| compound | space group | functional | result |
|---|---|---|---|
| Ge2O6Sn | C2/c | r2SCAN | electric field gradient Vzz at Sn -6.34 ×10²¹ V/m²; ηQ(Sn) 0.54; electric field gradient Vzz at Ge 6.39 ×10²¹ V/m²; ηQ(Ge) 0.48; Ge quadrupolar coupling constant CQ (absolute value) 30.3 MHz; highest Ge NQR frequency 4.95 MHz |
| AgFePd2 | R3m | r2SCAN | electric field gradient Vzz at Fe -0.76 ×10²¹ V/m²; ηQ(Fe) 0.00; electric field gradient Vzz at Ag -1.12 ×10²¹ V/m²; ηQ(Ag) 0.00 |
| AsCa2PRb2 | P4mm | r²SCAN+rVV10 | electric field gradient Vzz at Ca 2.27 ×10²¹ V/m²; ηQ(Ca) 0.36; Ca quadrupolar coupling constant CQ (absolute value) 2.24 MHz; highest Ca NQR frequency 0.473 MHz; electric field gradient Vzz at As 3.43 ×10²¹ V/m²; ηQ(As) 0.00 |
| Al2GaMg | P4/mmm | r2SCAN | electric field gradient Vzz at Mg -0.16 ×10²¹ V/m²; ηQ(Mg) 0.00; Mg quadrupolar coupling constant CQ (absolute value) 0.763 MHz; highest Mg NQR frequency 0.229 MHz; electric field gradient Vzz at Ga 1.62 ×10²¹ V/m²; ηQ(Ga) 0.00 |
| Ag2Zn3Al | C2/m | r2SCAN | electric field gradient Vzz at Al -1.83 ×10²¹ V/m²; ηQ(Al) 0.23; Al quadrupolar coupling constant CQ (absolute value) 6.48 MHz; highest Al NQR frequency 1.92 MHz |
| Ge2Ni2Yb | I4/mmm | r2SCAN | electric field gradient Vzz at Ni 0.00 ×10²¹ V/m²; electric field gradient Vzz at Ge 7.59 ×10²¹ V/m²; ηQ(Ge) 0.00; Ge quadrupolar coupling constant CQ (absolute value) 36.0 MHz; highest Ge NQR frequency 5.99 MHz |
| Li4Cu3Mn(PO4)4 | Pm | r²SCAN+U | electric field gradient Vzz at Mn 3.98 ×10²¹ V/m²; ηQ(Mn) 0.34; Mn quadrupolar coupling constant CQ (absolute value) 31.7 MHz; highest Mn NQR frequency 9.32 MHz |
| IrPt4U | F-43m | r2SCAN | electric field gradient Vzz at U 0.00 ×10²¹ V/m² |